Calculated properties

compound, space group, system, functional, result
La4Pt4MgIn, P4/m, -, r2SCAN, reflectance at 589 nm 46.64 %; refractive index at 589 nm 2.317; extinction coefficient at 589 nm 2.523; refractive index at 193 nm 1.272; extinction coefficient at 193 nm 2.147
NaHSe, Ama2, "neutral missing Se atom (v_Se), 24 atoms/cell", r2SCAN, mean outward shift of the defect site's first shell of neighbours -1.555 Å; largest shift of a host atom 1.556 Å